Compound	Symmetry	System	Theory	Remark	Defect formation energy [eV]
NbFeCo4	No. 216	v_Nb⁰ defect, 24-atom cell, chemical potentials of the pure elements	PBEsol	-	4.20
MoCu3Se4	No. 215	Cu_Se⁰ defect, 32-atom cell, chemical potentials of the pure elements	vdW-DF-cx	doubtful: it includes the strain energy of another functional's geometry	3.05
Ca2Pt3InGa4	No. 115	In_Ca⁰ defect, 30-atom cell, chemical potentials of the pure elements	r2SCAN+SOC	doubtful: it includes the strain energy of another functional's geometry	2.58
Ca2AgGa6Sn	No. 115	Ag_Ca⁰ defect, 30-atom cell, chemical potentials of the pure elements	r²SCAN	-	2.88
Ge2OF4	No. 9	H_i⁰ defect, 28-atom cell, chemical potentials of the pure elements	LDA	doubtful: it includes the strain energy of another functional's geometry	0.34
NaBa3NbO6	No. 167	Ba_i⁰ defect, 44-atom cell, chemical potentials of the pure elements	r²SCAN	-	4.23
Ba2IrO4	No. 139	v_O⁰ defect (next to 1 Ir), 35-atom cell, chemical potentials of the pure elements	mBEEF	doubtful: it includes the strain energy of another functional's geometry	3.72
SrCuP	No. 187	Cu_P⁰ defect, 24-atom cell, chemical potentials of the pure elements	MS-PBEl	doubtful: it includes the strain energy of another functional's geometry	3.03
Ba2NbN3	No. 15	v_Nb⁰ defect, 24-atom cell, chemical potentials of the pure elements	MACE-MPA-0 (machine-learned potential)	-	11.00
InB4Sb5	Cm	neutral B vacancy (site 1 of 2), 30-atom cell, from the pure elements	HSE06	doubtful: it includes the strain energy of another functional's geometry	-0.07
La8Sn5Te	No. 82	Sn_La⁰ defect (site 1 of 2), 28-atom cell, chemical potentials of the pure elements	HSE06	doubtful: it includes the strain energy of another functional's geometry	1.37
In5GaP4As2	No. 156	As_P⁰ defect (site 1 of 4), 36-atom cell, chemical potentials of the pure elements	PET-OMat-S (machine-learned potential)	-	0.04
Ca2Ag	No. 62	Ca_i⁰ defect, 24-atom cell, Ca-rich growth conditions	optPBE-vdW	doubtful: it includes the strain energy of another functional's geometry	1.48
Fe6Pt5Ni	Immm	neutral Fe vacancy (next to 4 Fe, 2 Ni and 6 Pt), 36-atom cell, from the pure elements	BEEF-vdW	doubtful: it includes the strain energy of another functional's geometry	1.39
Pt3Ag4	No. 146	N_i⁰ defect, 28-atom cell, Ag-rich growth conditions	PET-OMat-S (machine-learned potential)	-	2.15
SrCa2YPt	No. 123	v_Ca⁰ defect (site 2 of 2), 30-atom cell, chemical potentials of the pure elements	r²SCAN	-	1.42
Bi2InO4F	No. 12	v_O⁰ defect (4-fold site), 24-atom cell, chemical potentials of the pure elements	LDA	doubtful: it includes the strain energy of another functional's geometry	4.19
Hf3Zr3GaBi2	No. 189	v_Bi⁰ defect, 27-atom cell, chemical potentials of the pure elements	PBEsol	-	3.89
CaBi2S4	-	v_S⁰ defect (6-fold site) in a sheet, 28-atom cell, chemical potentials of the pure elements	r2SCAN+D3(BJ)-ATM	-	3.49
Mg2Y2Cu	No. 15	v_Y⁰ defect, 30-atom cell, chemical potentials of the pure elements	r²SCAN	-	1.85
MgCd2HgS4	No. 6	Hg_i⁰ defect, 32-atom cell, chemical potentials of the pure elements	PET-OMAD-S (machine-learned potential)	-	2.00
Ba3InSe4Cl	I4/mcm	neutral Cl vacancy, 36-atom cell, from the pure elements	r²SCAN	-	4.57
Cd2Zn5S6Se	No. 160	Se_Zn⁰ defect (site 1 of 5), 42-atom cell, chemical potentials of the pure elements	SG4	-	3.19
SnGe2Si3N8	No. 44	v_N⁰ defect (next to 1 Ge and 3 Si), 28-atom cell, chemical potentials of the pure elements	HSE06	doubtful: it includes the strain energy of another functional's geometry	4.46
In6GaAs2Sb5	No. 8	v_As⁰ defect (next to 3 Ga and 1 In), 42-atom cell, chemical potentials of the pure elements	PET-OMAD-S+D3(BJ) (machine-learned potential)	-	1.73
CdGeTeO6	No. 149	Cd_i⁰ defect, 27-atom cell, chemical potentials of the pure elements	PBEsol	-	2.41
TbRuGa3	No. 221	O_i⁰ defect, 30-atom cell, chemical potentials of the pure elements	MS1	doubtful: it includes the strain energy of another functional's geometry	-2.04
V15Al	No. 221	B_i⁰ defect, 32-atom cell, V-rich growth conditions	PBEsol	-	0.54
BeCdHgS3	No. 156	v_S⁰ defect (next to 3 Cd and 1 Hg), 24-atom cell, chemical potentials of the pure elements	AM05	doubtful: it includes the strain energy of another functional's geometry	1.74
TaRuCo2	No. 139	v_Ru⁰ defect, 32-atom cell, chemical potentials of the pure elements	BEEF-vdW	doubtful: it includes the strain energy of another functional's geometry	1.86
Ca2Zn2As3	No. 2	v_Ca⁰ defect (10-fold site), 28-atom cell, chemical potentials of the pure elements	r2SCAN+D3(BJ)-ATM	-	4.29
PtPd3Bi8	No. 148	Pt_Bi⁰ defect (next to 1 Bi and 3 Pd), 24-atom cell, chemical potentials of the pure elements	PET-OMat-S (machine-learned potential)	-	1.05